Crystal; Symmetry; System; Method; Remark; Result
ionizing collision of an electron with a free CH2FCH2F molecule producing CH2FCHF + H⁺ + 2e; -; parent molecule: 1,2-difluoroethane; B2GP-PLYP-D3(BJ)//ωB97X-D3(BJ); this method's mean absolute error is over its lab check's limit; 0 K thermochemical threshold energy 17.69 eV
zb-GaN:Mg,Ti with Mg on 16.7% and Ti on 16.7% of cation sites; -; 0 GPa, Ga32Mg8Ti8N48 quasirandom supercell, single configuration; HSE06 on r2SCAN+rVV10 geometries; not checked against measurements; E − Ewz 20.4 meV per formula unit
wurtzite OZn; P63mc, hexagonal; substitutional Rh impurity at the Zn site; DD-RSH-CAM; "less sure for a partly filled d or f shell; a charge may not be stable; the host's gap may be too wide"; "double donor level (+1/+2) above Ev 1.65 eV; double donor level (+1/+2) below Ec 2.30 eV; donor level (0/+1) above Ev 1.88 eV; donor level (0/+1) below Ec 2.06 eV"
bare RuAl(110); -; etch step CHF3(g) → CHF2 (on 2 Ru) + F (on 1 Al and 1 Ru) (CHF3 breaking its C-F bond), 1.00 nm² cell; rev-vdW-DF2//r2SCAN+rVV10; "not checked against measurements; a lower path may exist; its electronic state is in doubt; r2SCAN+rVV10's magnetism here may be an artefact"; "activation barrier relative to the adsorbed state 1.23 eV; ETS relative to the separated reactants 1.05 eV; Ea,rev 2.06 eV; maximum energy climb along the reaction path, from any state to a later one 1.23 eV"
SiF2CH3_ads → SiFCH3_ads + F_ads on silicon-terminated tetragonal WSi2(112); -; -; RPBE//rev-vdW-DF2; not checked against measurements; reaction energy E_rxn, non-interacting separate adsorbates 0.03 eV
the gas-phase ion-pair formation e⁻ + WO2(NH2) → WO(NH2)⁺ + O⁻ + e⁻; -; -; CCSD(T)//ωB97X-D3(BJ); "not checked against measurements; a ground state's spin is unsure"; 0 K thermochemical threshold energy 13.78 eV
CHCHCHC(CH)CHC* → CCHCHC(CH)CHC* + H* on Rh(111); -; -; harmonic transition-state theory on optB88-vdW//rev-vdW-DF2; the same calculation in rev-vdW-DF2 missed its lab check on barriers; "log₁₀ of the forward rate constant kf (s⁻¹) at 200 °C 9.0; log₁₀ of the forward rate constant kf (s⁻¹) at 300 °C 9.8; log₁₀ of the forward rate constant kf (s⁻¹) at 400 °C 10.3; common logarithm of the rate constant of the back reaction in s⁻¹ per site, at 300 °C and unit coverages 8.2"
monoclinic HfO2; P21/c; interstitial Ti; HSE06; "a lower state may be missing; this method missed its lab check on levels"; "no-phonon line energy for hole trapping by the defect in charge state +2 3.25 eV; relaxation energy for hole capture in charge state +2 0.94 eV; average phonon energy for hole capture in charge state +2 64 meV; HR factor S, lower limit (h⁺ capture, charge state +2) 14.7; ΔEb (classical, nonradiative hole capture, q = +2) 1.42 eV; emission maximum assuming radiative hole capture by a center of charge +2 2.31 eV"
aqueous cleavage of the Hf-O bond of Hf(OH)3-OSi(OH)3 (a cluster model of a silicate of Hf) by acid hydrolysis with H3O⁺; -; with 3 extra water molecules treated explicitly, 1 mol L⁻¹ etchant, via hydrolysis; ωB97M-V/SMD//B3LYP-D4; "this method missed its lab check; includes the metal's uptake of water; the metal may hold too few waters; forms with a further bridge, which can be much lower, were left out"; "reactant complex (RC) electronic energy relative to infinitely separated reactants -153.8 kJ mol⁻¹; electronic barrier to Hf–O bond scission measured from the separated reactants -89.2 kJ mol⁻¹; electronic energy of the post-reaction complex with respect to the separated reactants -125.9 kJ mol⁻¹"
F-terminated bixbyite Y2O3(111) (3.1 F nm⁻²); -; reaction Y(hfac)* + 2 F* → Y vacancy + YF2(hfac)(g) at a top Y atom (originally bonded to 3 O and 3 F), simulation cell with a 1.94 nm² cross-section parallel to the surface; RPBE//r2SCAN+rVV10; "not checked against measurements; a state may be metastable"; energy cost of releasing the etch product from the surface into the gas phase 4.16 eV
an isolated pair of neutral C and K atoms; -; lowest electronic state found, spin-unrestricted; scalar-relativistic r2SCAN; -; "net number of unpaired electrons at 0.1 Å 1; net number of unpaired electrons at 0.125 Å 1; net number of unpaired electrons at 0.15 Å 1; net number of unpaired electrons at 0.2 Å 1; net number of unpaired electrons at 0.25 Å 1; net number of unpaired electrons at 0.3 Å 1"
amorphous InGaZnO4 (cooled at 270 K/ps); -; "O atom (bonded to 1 In, 1 Ga and 1 Zn; to 2 In, 1 Ga and 1 Zn without the defect; 3.15 Å from the defect) at an O vacancy (charge 0; the missing O was bonded to 1 In, 1 Ga and 1 Zn; nearest metals Zn at 1.3 Å, Ga at 2.0 Å, In at 2.4 Å, Ga at 3.2 Å and Ga at 3.5 Å)"; HSE06 on r2SCAN geometries; "such values missed their lab check; a learned potential made the glass"; C_Q(¹⁷O) 5.87 MHz
amorphous oxide with a metal composition of In:Ga:Zn = 1:4:1; -; "Zn atom (bonded to 4 O; to 5 O without the defect; 3.74 Å from the defect) at interstitial H (charge -1; as a hydroxyl; nearest metals Ga at 2.4 Å, Ga at 2.4 Å, Ga at 2.5 Å, In at 2.7 Å and In at 2.9 Å)"; LAK on r2SCAN geometries; "such values missed their lab check; a learned potential made the glass; metals trap two of the electrons, and in HSE06 such forms are almost never as stable as charge +1; includes a lasting rearrangement of the glass"; ⁶⁷Zn C_Q 16.4 MHz
TiAs2-type HfSb2; -; r2SCAN-relaxed structure, c < a < b; r2SCAN; -; "product of bulk resistivity and electron mean free path for current along a, with constant mean free path 134 ×10⁻¹⁶ Ω m²; b-axis ρ₀λ figure of merit in the constant-mean-free-path approximation 62.9 ×10⁻¹⁶ Ω m²; (ρ₀λ)_c, constant mean free path 78.0 ×10⁻¹⁶ Ω m²; ρλ (constant λ, from direction-averaged σ) 82.9 ×10⁻¹⁶ Ω m²"
Cu self-diffusion along the coincidence interface of Cu(111) with two sheets of 2H-MoS2; -; matched at 19:12 surface cells, rotated by 6.6°, MoS2 strained by -0.2% and -0.2%; RPBE+D4; "the same calculation in r2SCAN missed its lab check; an idealized interface"; "vacancy formation energy of Cu 0.72 eV; Cu self-interstitial formation energy 1.60 eV"
interstitial oxygen in amorphous indium zinc oxide (In:Zn = 1:2); -; at a site where it rests at charge 0 as a peroxide ion, with O bonded to In at 2.18 Å, In at 2.23 Å, In at 2.32 Å, and O bonded to Zn at 2.02 Å, Zn at 2.05 Å, Zn at 2.27 Å; HSE06 (relaxed in HSE06); "a learned potential made the glass; not checked against measurements, and a related check on crystals missed; one site in one model; includes a lasting rearrangement of the glass; a lower form of another sort isn't counted"; effective correlation energy U -0.90 eV
Ti2Ni-type CoHf2; -; crystal structure from r2SCAN; HSE06 + Boltzmann transport with a constant relaxation time; the same calculation in r2SCAN missed its lab check on Hall coefficients for a constant mean free path; ordinary low-field Hall coefficient RH at 295 K (negative for electrons) -1.55 ×10⁻¹⁰ m³/C
N in place of one Nb atom 2.2 Å below the Nb(110) surface; -; N relaxes off the site; rev-vdW-DF2; metastable, as a structure with a displaced host atom lies over 1 eV lower; "h_N above the clean-surface top atomic plane -1.17 angstrom; distance of N from the ideal lattice position 1.62 angstrom; d_min(N–Nb) 2.08 angstrom; Bader net atomic charge Q(N) -1.53 e; largest atomic displacement in the host lattice 0.50 angstrom"
a-SiO2 with a surface OH coverage of 4.1 per nm²; -; reaction O-H* + Ru(cymene)(chd) → O-Ru(cymene)(chd·H)* (Ru(cymene)(chd) = (1,3-cyclohexadiene)(p-cymene)ruthenium), cell footprint 1.45 nm²; rev-vdW-DF2//r2SCAN+rVV10; "not checked against measurements; one patch of a glass that a learned potential made; the slab has a lower form"; E(adsorbed products) − E(separated reactants) -1.03 eV
bare Ru(0001); -; "reaction [C5H14NSi]* + Hf(OtBu)4 → OtBu* + [C5H14NSi]Hf(OtBu)3* (Hf(OtBu)4 = tetrakis(tert-butoxo)hafnium) at a full inhibitor layer of (dimethylamino)trimethylsilane (bound by SiMe3(NMe2) → SiC5H14N* + ½ H2; 1.9 per nm²), 1.57 nm² cell"; r2SCAN+rVV10; "not checked against measurements; a structure isn't fully relaxed; from a constrained structure, not a true saddle"; "apparent activation energy relative to the separated reactants 2.22 eV; activation energy from the adsorbed state 2.68 eV"
SiBr3Cl adsorbed on the silicon-terminated (021) face of the C49 polymorph of TiSi2 (a axis shortest, b axis longest); -; -; rev-vdW-DF2; -; "Cl–Si bond length in the adsorbate 2.04 angstrom; Si–Br bond length in the adsorbate 2.21 angstrom"
gas-phase reaction Al(N(CH3)2)2(CH3O) → AlH(N(CH3)2)(CH3O) + CH3NCH2; -; -; ωB97M-V//PBE0-D3(BJ); not checked against measurements; ΔH_rxn at 298 K 162.4 kJ mol⁻¹
gaseous GaMe3(PH3); -; name: trimethyl(phosphine)gallium; ωB97M-V//ωB97X-D3(BJ); "not checked against measurements; the ion is at best metastable"; VDE (anion) 0.86 eV
a-Al2O3 with a surface OH coverage of 7.2 per nm²; -; "reaction Mo(CO)6 → Mo(CO)5* + CO at a full inhibitor layer of ethanol (bound by EtOH + OH* → C2H5O* + H2O; 5.4 per nm²), cell footprint 1.11 nm²"; optB88-vdW//r2SCAN+rVV10; "not checked against measurements; a higher saddle may lie on the way; a surface atom is drawn up, over an unknown barrier; an unconfirmed saddle; one patch of a glass that a learned potential made; the slab has a lower form"; "apparent activation energy relative to the separated reactants 2.01 eV; activation energy from the adsorbed state 2.77 eV"